[HSE06] HfZrO4 (space group Pc), Pt on Hf's site, polar orthorhombic phase, Hf and Zr in alternate (001) planes, charge -1, spin 1/2, about C1 symmetry, nucleus: O with 2 Zr at 1.99 to 2.09 Å and 1 Pt at 2.20 Å, 2.2 Å from the atom with the most spin: isotropic ¹⁷O hyperfine coupling a = -96.2 MHz, axial ¹⁷O hyperfine coupling b (A∥ = a + 2b) = -32.4 MHz, quadrupole coupling eQVzz/h of ¹⁷O = -4.10 MHz, field-gradient asymmetry η = 0.47, net spin on the atom (in its Voronoi cell) = 0.196 electrons, net s spin on the atom (in its PAW sphere) = 0.012 electrons
[PBEsol] Al (space group Fm-3m), Zn on Al's site at the 1/2⟨110⟩ 60° dislocation, 1/2⟨110⟩(111) slip system, dislocation line along ⟨110⟩, one defect every 8.5 Å along the dislocation: distance from Zn to its nearest atom (at the core) = 2.66 Å, Löwdin charge of Zn (at the core) = 1.24 e, distance of its best site from the core's centre = 2.8 Å, excess Voronoi volume of its best site in the clean core = -2.3 %
[PBEsol on HSE06 geometries] w-AlN, Mg_Al–Ge_Al complex, charge -1, spin 1/2, about C1 symmetry, nucleus: Mg with 4 N at 2.02 to 2.06 Å, part of the defect, 3.24 Å from the atom with the most spin (remark: this charge is never the stable one; the isotropic part lacks core polarization): isotropic ²⁵Mg hyperfine coupling a = -0.19 MHz, axial ²⁵Mg hyperfine coupling b (A∥ = a + 2b) = -0.05 MHz
[HSE06] rock salt PbS, point defect Ag_i: distance from the Ag atom to its nearest neighbour, S (charge +1) = 2.61 Å